Computed values

BiMnGaO5 (Pbam), temperature: 300
functional: Boltzmann equation in the hybrid HSE06
mean frequency-normalised phonon linewidth at 300 K from HSE06 Boltzmann transport: 2.81 %
coherence (tunnelling) conductivity normalised to total κL at 300 K (HSE06 + BTE): 19.97 %